crystal  system  theory  remark  result
an O dangling bond (backed by one Si) with F in place of the O near the interface of amorphous SiO2 on monolayer MoS2  0.5 Å into the amorphous SiO2 from interface 1  HSE06+D3(BJ)  one site in one model  net spin moment (charge state 0) 0.00 μB; length of the F atom's shortest bond, to Si (charge state 0) 1.570 Å; intrinsic atomic orbital (IAO) charge of the F atom (charge state 0) -0.55 e
amorphous In-Ga mixed oxide with a molar In-to-Ga ratio of 1:5  O atom (neighbours Ga at 1.88 Å (which has 4 O), Ga at 1.98 Å (6 O), Ga at 2.00 Å (5 O), Ga at 2.30 Å (5 O)), defect-free, quenched sample 1, 1 eV broadening, energy scale calibrated to ZnO's measured peak  r2SCAN with a full core hole  such values missed their lab check; a learned potential made the glass  onset of the O K-edge absorption (where the cross-section reaches 0.25 Mb) 532.94 eV; centroid of the O K-edge absorption (over 528 to 548 eV) 538.53 eV; peak energy of the O K-edge absorption (1st of 3 peaks) 535.3 eV; peak energy of the O K-edge absorption (2nd of 3 peaks) 537.7 eV; peak energy of the O K-edge absorption (3rd of 3 peaks) 539.7 eV
amorphous indium gallium zinc oxide with an atomic ratio of In:Ga:Zn = 1:1:4  Zn atom (bonded to 4 O at 1.99 to 2.01 Å), defect-free, quenched sample 5  HSE06 on r2SCAN geometries  such values missed their lab check; a learned potential made the glass  quadrupole coupling C_Q of ⁶⁷Zn -15.9 MHz
In at the coincidence interface of Mo(110) with TiN(001)  one solute atom per 0.84 nm², matched at 12:10 surface cells, rotated by 26.2°, TiN strained by -1.9% and -4.1%  PBEsol  the same calculation in r2SCAN missed its lab check; an idealized interface, with no sites tried inside the TiN; the fracture surfaces are metastable  Rice-Wang change in the work of separation per solute atom (negative if embrittling) (solute on the TiN fracture surface) 0.62 eV
diamond cubic Si  substitutional tin paired with substitutional platinum, charge +1, spin 1/2, about Cs symmetry, nucleus: Si with 4 Si at 2.35 Å, 3.76 Å from the atom with the most spin, mean of 2 alike  r2SCAN on HSE06 geometries  the isotropic part lacks core polarization  isotropic ²⁹Si hyperfine coupling a -19.6 MHz; axial ²⁹Si hyperfine coupling b (A∥ = a + 2b) -4.04 MHz
SiH3(NMe2) adsorbed on bare β-Si3N4(10-10)  coverage 0.76 per nm², intact  RPBE-D3//r2SCAN+rVV10  not checked against measurements; at best metastable, as a reacted form is lower in r2SCAN+rVV10  adsorption energy (negative if bound) -2.47 eV
W(110)/wz-Al0.67Sc0.33N(0001)/W(110) heterostructure under short-circuit conditions  8 cation planes thick, ordered alloy with zigzag chains of the rarer cation, bcc W strained to fit the film, abrupt single-domain model, with 2/3 N added for each outermost cation at its top interface, polarized away from the top interface, at the interface that the polarization points away from  r2SCAN+rVV10  not checked against measurements; an electrode reconstructed  areal density of contacts from the film's N to the electrode's W 37.4 per nm²; shortest length of contacts from the film's N to the electrode's W 1.88 Å; mean length of contacts from the film's N to the electrode's W 2.07 Å; areal density of contacts from the film's Al to the electrode's W 10.9 per nm²; shortest length of contacts from the film's Al to the electrode's W 2.83 Å; mean length of contacts from the film's Al to the electrode's W 3.07 Å
amorphous In-Zn mixed oxide with a molar In-to-Zn ratio of 1:2  Zn atom (bonded to 4 O; 2.35 Å from the defect) at interstitial H (charge -1; as a hydroxyl; nearest metals Zn at 2.2 Å, Zn at 2.4 Å, Zn at 2.5 Å, In at 2.7 Å and In at 2.7 Å)  HSE06 on r2SCAN geometries  such values missed their lab check; a learned potential made the glass; metals trap two of the electrons, and in HSE06 such forms are almost never as stable as charge +1; includes a lasting rearrangement of the glass  quadrupole coupling C_Q of ⁶⁷Zn -10.5 MHz
zircon (ZrSiO4)  interstitial ruthenium atom, with the pure elements as reservoirs  HSE06  a lower state may be missing; a hybrid suits this metal reservoir poorly; not checked against measurements  formation energy with Fermi level at valence band top (charge 0) 6.01 eV; formation energy with Fermi level at valence band top (charge -2) 16.16 eV
otherwise clean InN(10-10)  reaction Ga(CH3)3(g) + NH2* → NH(Ga(CH3)2)* + CH4(g) (exchange with a surface group; the two bonds swap partners) at a surface In atom, a neighbouring N bears H, 1.61 nm² cell  transition-state theory on rev-vdW-DF2//r2SCAN+rVV10  not checked against measurements; a barrierless path may exist; a higher saddle may lie on the way; a lower path may exist; the surface rearranged as it relaxed  log10 of the rate of crossing the barrier in s⁻¹ (from the gas at 1 Torr, per free site, 400 °C) -3.6; log10 of the rate of crossing the barrier in s⁻¹ (from the gas at 1 Torr, per free site, 550 °C) -2.8; log10 of the rate of crossing the barrier in s⁻¹ (from the gas at 1 Torr, per free site, 700 °C) -2.3; log10 of the rate constant of crossing the barrier in s⁻¹ (from the adsorbed state, 400 °C) -1.6; log10 of the rate constant of crossing the barrier in s⁻¹ (from the adsorbed state, 550 °C) 1.3; log10 of the rate constant of crossing the barrier in s⁻¹ (from the adsorbed state, 700 °C) 3.2
gaseous GaMe2(CH2Ph)  name: (benzyl)dimethylgallium  G0W0@ωB97X-D3(BJ)//ωB97X-D3(BJ)  not checked against measurements  binding energy of occupied level 2 (counted from the highest, with levels of like energy grouped) 9.1 eV; binding energy of occupied level 3 (counted from the highest, with levels of like energy grouped) 9.8 eV; binding energy of occupied level 4 (counted from the highest, with levels of like energy grouped) 10.3 eV; binding energy of occupied level 5 (counted from the highest, with levels of like energy grouped) 12.0 eV; binding energy of occupied level 6 (counted from the highest, with levels of like energy grouped) 12.4 eV; binding energy of occupied level 7 (counted from the highest, with levels of like energy grouped) 13.3 eV
Ge dangling bond (backed by two Si and one Ge) with added OH near the interface of SiO2 on relaxed Si0.5Ge0.5(001)  0.5 Å into the Si0.5Ge0.5 from interface 2  TASK  one site in one model; a metastable level in HSE06; a lower structure may be missing; the passivant doesn't stay bonded at the defect; the defect moves or rebonds away from this site; its rebonding leaves an atom further out short of a bond; its depth differs with its charge; the same calculation in HSE06 missed its lab check  transition level above valence band of Si0.5Ge0.5 (-1/-2) 0.68 eV